DFT results

| Compound | Symmetry | Case | Functional | Remark | Result |
|---|---|---|---|---|---|
| CoNi2Si6 | Immm | +2% uniaxial strain along [100], other dimensions held | GFN1-xTB (tight binding) | - | energy relative to the unstrained cell 2.724 meV/atom; uniaxial stress, positive in tension 2.850 GPa |
| NbTaCu6Te8 | #111 | - | DFT-PBEsol | without LO-TO splitting | highest zone-center phonon frequency 264 cm-1 |